Simulation summary

DFT (r2SCAN) gives Cs3V5O14 (space group P31m) a gap slope with pressure of 22.0 meV/GPa, a calculated gap slope with log volume of -0.65 eV, a calculated least direct gap slope with log volume of -0.51 eV and a hydrostatic bulk modulus of 29.6 GPa.
DFT (r2SCAN) gives Zr₃SnO₄F₆ (space group Fm3̄m, No. 225) a distance to the next valence band of 2.14 eV.